Calculated properties

Compound; System; Theory; Remark; Lattice thermal conductivity at room temperature with a boundary scattering length of 20 nm [W/m·K]; Lattice thermal conductivity at room temperature with a boundary scattering length of 100 nm [W/m·K]; Lattice thermal conductivity at room temperature with a boundary scattering length of 1000 nm [W/m·K]
4H-SiC; Ca_C, 4H, C(h) site, q = +2, Ca off-center, no phonon–carrier scattering, defect density 1e20 cm⁻³, orientational average; r2SCAN + T-matrix and Boltzmann transport; "this method missed its lab check on dopants that give free carriers; the defect's scattering is probably a little low; may not be converged in the phonon mesh; rough, as its electronic state depends on the k-points"; 21.8; 40.9; 64.5